Computed values

Crystal; Case; Functional; Remark; log₁₀[r(1 Torr, 25 °C)/s⁻¹] for reaction from the gas phase (r per free site); log₁₀[r(1 Torr, 250 °C)/s⁻¹] for reaction from the gas phase (r per free site); log₁₀[r(1 Torr, 600 °C)/s⁻¹] for reaction from the gas phase (r per free site)
amorphous SiO2 surface bearing 4.1 OH per square nanometer; etch step (*O)3SiF + PF5(g) → (*O)2SiF2 + *OPF4 (PF5 breaking the Si-O back bond), Si site, starting coordination 1 F (1.58 Å) + 3 O (1.60, 1.61, 1.63 Å), rupture of the 1.60 Å bond, lateral cell area 1.45 nm²; transition-state theory on RPBE//r²SCAN+rVV10; "r2SCAN+rVV10 missed its lab check on barriers; one patch of a glass that a learned potential made; one site of one small amorphous model; the reference surface relaxed to a lower form; the surface is metastable, as it has a lower form"; -32.2; -18.5; -11.1